DFT results

Task: estimate the HSE06@PBE result for ordered In0.75Al0.25P0.5As0.5 in Cm ((100) biaxial strain, ε_∥ = +4.5%, ε_⊥ = 0).
Answer: calculated minimum direct energy gap 0.559 eV

Task: estimate the HSE06@PBE result for AlGaB4N6 in Pm (-2% biaxial strain in the (001) plane).
Answer: calculated minimum direct energy gap 3.975 eV